Calculated properties

[r2SCAN + SOC] VWCoIr [Pmmm, #47]: magnetic anisotropy constant = 1.16 MJ/m³, magnetic anisotropy energy = 0.39 meV per magnetic atom
[DFT (r2SCAN)] AuGaAl [P42/mmc, #131], 197Au Mössbauer spectroscopy: quadrupole splitting (Au) = -0.44 mm/s, field gradient Vzz (Au) = -3.76 ×10²¹ V/m², field gradient's asymmetry (Au) = 0.77
[hybrid DFT (HSE06)] Na2BiF6 [P42/mnm, #136]: calculated band gap = 1.44 eV
[HSE06 + SOC] CuAu-type CuInSe2: undoped conductivity over relaxation time (600 K) = 0.0078 ×10¹⁸ per Ω m s, undoped conductivity over relaxation time (900 K) = 0.11 ×10¹⁸ per Ω m s
[r2SCAN+rVV10 with HSE06 band edges] single-layer Bi2Se3/Os (10-10) (remark: the sheet didn't stay whole; this method failed a lab check: a barrier's change between two contacts, against spectra): electron barrier = -0.483 eV
[GW (G0W0@r2SCAN)] AuAlS2 [R-3m, #166]: calculated band gap = 2.95 eV
[DFT (r2SCAN)] SrAu2Sn [P63/mmc]: quadrupole coupling size (Au) = 180 MHz, highest NQR line (Au) = 89.8 MHz
[r2SCAN + SOC] TiTa2Cr [P4/mmm, #123]: orbital moments (spins along c, Cr) = -0.014 μB, orbital moments (spins along a, Cr) = -0.029 μB
[r2SCAN with HSE06 band edges] Ba3CdTa2O9 [P-3m1], Ta on Cd's site (remark: further charges may be stable): transition level below conduction band (+2/0) = 0.44 eV
[r2SCAN+rVV10 shifted to the HSE06 gap] bulk Janus 2H-MoSeS: direct absorption at 589 nm = 11 per μm
[r2SCAN with HSE06 band edges] Ba4B2ON4 [Cmce, #64], Co_Ba center, crystallographic site 8f, atomic coordinates (0, 0.19, 0.31): transition level below conduction band (-2/-3) = 0.09 eV
[r2SCAN + SOC] AgMnS2 [P-1, #2]: orbital moments (spins along [0.42 1 −0.38], Ag) = 0.002 μB, orbital moments (spins along [0.42 1 −0.38], Mn) = 0.000 μB, orbital moments (spins along [−0.02 1 0.65], Ag) = 0.003 μB, orbital moments (spins along [−0.02 1 0.65], Mn) = 0.004 μB